Computed values

Compound & Symmetry & System & Functional & Calculated E$_{gap}$ [eV] \\
\hline
LaYO$_{3}$ (lanthanum yttrium oxide) & R$\bar{3}$, rhombohedral & (0001) facet, 10.2 Å film & DFT (r2SCAN) & 2.31 \\